Calculated properties

Q: What does r²SCAN with HSE06 band edges give for a Liᵢ center in orthorhombic Sr₂Si?
A: The transition level above valence band (+1/0) is 0.81 eV and the transition level below conduction band (+1/0) is 0.01 eV.

Q: What does r2SCAN meta-GGA give for a random alloy of BaNb0.25Sn0.75O3 [Pm-3m]?
A: The volume is 14.2 Å³/atom.